Simulation summary

| Compound | Space group | Case | Functional | Remark | Result |
|---|---|---|---|---|---|
| Ag3ZnIn3(0001) | P63/mmc | film 6.7 angstroms in thickness | PET-OMAD-S (machine-learned potential) | - | surface energy 0.80 J/m2 |
| La2Ni4AgGe3 | C222 | As-for-Ge substitution (As_{Ge}) (4-fold site), 1 out of 9 | PET-OMAD-S (machine-learned potential) | - | substitution energy -0.39 eV |
| Zr2Ta3Si4(010) | P21/c | film 3.4 angstroms in thickness | HSE06 | - | calculated band gap 0.00 eV |
| Ti3InAl2(110) | P4/mmm | film 8.1 angstroms in thickness | rev-vdW-DF2 | - | work function 4.12 eV |
| Fe6Co5Ni | P-3m1 | (10-10) surface, 3.4 Å film | r2SCAN | - | work function 4.29 eV |
| InGaAlN2P | C2 | - | r2SCAN | - | volume 15.2 Å³/atom |
| BiTeSe4 | P2/m | two-dimensional structure, N = 4 layers | r2SCAN+D3(BJ) | - | work function 5.82 eV |
| V3Cr4(11-20) | R3m | film 10.1 angstroms in thickness | HISS | - | calculated band gap 0.00 eV |
| RbSrCl2Br(100) | P4/mbm | film 3.8 angstroms in thickness | r2SCAN | - | ionization energy 6.44 eV |
| stannite Cu2HgSnSe4 | - | Si-for-Sn substitution (Si_{Sn}), 1 out of 5 | r2SCAN | - | substitution energy -0.04 eV |
| Ti7Sn4 | R-3m | - | r2SCAN | - | lattice constant a 5.701 Å; lattice constant c 22.20 Å; density 6.456 g/cm³; mean distance to the nearest neighbour 2.786 Å; shortest distance between two atoms 2.698 Å |
| Cd4SiSe6 | Cc | In-for-Si substitution (In_{Si}), 1 out of 4 | LDA | doubtful | net spin moment of the cell 0.249 μB; largest spin moment on one atom 0.102 μB |
| Pt5PdZn4(101) | P4/mmm | film 11.1 angstroms in thickness | r2SCAN | - | density of states within about 0.2 eV of the Fermi level 0.450 states/eV per atom |
| Cd2Hg2SSe3(11-20) | P3m1 | film 10.7 angstroms in thickness | HSE06 | - | calculated band gap 1.74 eV |
| Mg2SnGeN4 | Pmn21 | Cu-for-Mg substitution (Cu_{Mg}), 1 out of 8 | DD-RSH-CAM | - | calculated gap between filled and empty levels 3.216 eV; net spin moment of the cell 1 μB; largest spin moment on one atom 0.880 μB |
| half-Heusler ErAuSn | F-43m | - | v2-sregTM | - | density of states within about 0.2 eV of the Fermi level 2.629 states/eV per atom; mean Fermi velocity 0.509 10⁵ m/s; spin polarisation near the Fermi level -93.49 %; largest spin moment on one atom 2.806 μB |